Simulation summary

the gas-phase ligand-exchange reaction SiBr4 + SiH2I2 → SiBr3I + SiH2BrI was studied in ωB97X-D3(BJ), where its Si-I bond length in the first product (bond formed by the reaction) equals 2.39 Å, its Si–I Mayer bond order in the first product (new bond) equals 1.25, its q_Si (Hirshfeld, product 1) equals 0.23 e, its distance between the newly bonded Si and Br atoms in the second product equals 2.20 Å, its MBO of the newly formed Si–Br bond in product 2 equals 1.17 and its net charge on Si in the second product from Hirshfeld population analysis equals 0.27 e.